At the rev-vdW-DF2 level, atomic H coadsorbed with 4.0 preadsorbed CH per nm² on Rh(111) (periodic surface cell of 1.01 square nanometres) shows a shortest bond from adsorbate H to surface Rh of 1.84 Å.